Computed values

BEEF-vdW on rev-vdW-DF2 geometries predicts that an ordered monolayer of the sulfonic acid C8H18O3S (R-SO3H → RSO3* + ½ H2, R = octyl) on clean Ag(111) (remark: not checked against measurements; a small difference, which magnifies errors) has a differential reaction energy per molecule from 3.47 to 3.97 molecules/nm² (negative = favorable) of -1.5 eV and a differential reaction energy per molecule from 3.97 to 4.63 molecules/nm² (negative = favorable) of -0.4 eV.
DD-RSH-CAM predicts that a K dopant on an Al site in ordered Sc$_{0.125}$Al$_{0.875}$N (space group Cm) (chemically ordered alloy, 2a site, 4 N neighbors, mean bond length 1.91 Å) has a r$_{min}$(K–N), charge state q = -1 of 2.34 Å, a magnitude of the K displacement from its lattice site for defect charge -1 of 0.21 Å, a r$_{min}$(K–N), charge state q = -2 of 2.38 Å and a magnitude of the K displacement from its lattice site for defect charge -2 of 0.10 Å.
r2SCAN molecular dynamics gives the recoil ejection of Cl from the surface of (110)-oriented GaAs with 1.5 × 10¹⁴ chlorine atoms/cm² added to its bare surface (PKA: outermost Cl with 1 Cl–Ga bond to the surface, direction: outward normal, cell: 1.35 nm², temperature: 0 K) (remark: not checked against measurements; from the kinematics of one elastic head-on hit from behind, so not a sputtering threshold) a He ion energy required to give the threshold recoil in a head-on elastic collision of 12.2 eV, a Ne ion energy required to give the threshold recoil in a head-on elastic collision of 4.80 eV, an Ar ion energy required to give the threshold recoil in a head-on elastic collision of 4.45 eV, a Kr ion energy required to give the threshold recoil in a head-on elastic collision of 5.31 eV, a Xe ion energy required to give the threshold recoil in a head-on elastic collision of 6.63 eV and a min. e-beam energy for threshold recoil of 67.2 keV.
RPBE//rev-vdW-DF2 predicts that the reaction Rh(MeCp)(chd)* → Rh(cyclo[C(CH2)CHCHCHCH])(chd)* + H* on Rh(111) precovered with 7.6 CO per nm² (1.57 nm² cell, chd: 1,3-cyclohexadiene) (remark: any barrier to entering the layer is left out) has an E$_{a}$,app (from the gas-phase reactant) of 1.33 eV.
binary-encounter-Bethe (BEB) theory on G0W0 levels//ωB97X-D3(BJ) predicts that gaseous LuOCl (name: chlorooxolutetium) (remark: not checked against measurements) has a total electron impact ionisation cross-section at 10 eV of 0.0786 Å², a total electron impact ionisation cross-section at 12 eV of 0.774 Å², a total electron impact ionisation cross-section at 15 eV of 2.42 Å², a total electron impact ionisation cross-section at 20 eV of 4.67 Å², a total electron impact ionisation cross-section at 30 eV of 7.48 Å² and a total electron impact ionisation cross-section at 50 eV of 9.82 Å².
r2SCAN with HSE06 band edges gives a C dopant on a Zn site in cubic ZnSe a max. stable charge state q of 2 e.
r2SCAN meta-GGA predicts that S trapped at a vacancy of Ta in TaN (space group P-62m) (the lowest of the inequivalent Ta sites, S next to 1 Ta and 3 N, including the vacancy's formation, S taken from S2 gas, removed Ta referred to the pure element) (remark: not checked against measurements) has a solution energy without ZPE correction of 4.90 eV and a heat of solution with zero-point correction of 4.92 eV.
PBE0-D3(BJ)/SMD//B3LYP-D4 with no outer waters gives the aqueous conversion of [Ce(C3H3O4)(H2O)7]³⁺ (tricapped trigonal prismatic, singlet, ligand bound by 2 carboxyl O, protonated at carboxyl O) to [Ce(C3H3O4)(H2O)8]³⁺ (tricapped trigonal prismatic, singlet, ligand bound by 1 carboxyl O, protonated at carboxyl O) (balanced by liquid water; ligand, in any protonation state: malonate) (remark: not checked against measurements) a standard Gibbs free energy change at 25 °C of 4.6 kJ/mol.
HSE06 hybrid DFT gives a Ni dopant on an In site in ZB InP (net spin moment: 3 μB for charge 0, 2 μB for charge -1) (remark: such values missed their lab check) a spectral width of the emission at T = 0 K (e⁻ capture, initial q = 0) of 0.15 eV.
r2SCAN meta-GGA predicts that Ag diffusion by exchange with a vacancy in nickel silicide (NiSi$_{2}$) (space group Fm-3m) (begun from Ag on an Ni site and an Ni vacancy, lowest pair configuration with Ag relocated to an Si site) (remark: not checked against measurements; the host rearranges differently round the pair and the lone vacancy) has a binding energy of the solute–vacancy pair (positive values mean binding) of 1.09 eV.
r2SCAN+rVV10 predicts that the band of the bend of OH bonded to two Hf (mixed with the Hf-O stretch of OH bonded to two Hf; the 6th highest in wavenumber of 6 such; one mode per cell) at the reacting site before the step O-H* + O-HfCl3* → (O)2HfCl2* + HCl (earlier: HfCl4 binds at O-H and loses Cl as HCl) on amorphous HfO2 with 6.7 OH per nm² (1.2 nm² cell) (remark: such values missed their lab check in r2SCAN+rVV10; one small patch, and a learned potential made the glass) has a harmonic wavenumber of 492 cm^-1.
DFT (PBEsol) predicts that beryllium telluride (BeTe) (space group F-43m) (sheared along [1-10] on (111), cell otherwise free to relax) has a true stress in shear at 42% strain of 6.84 GPa.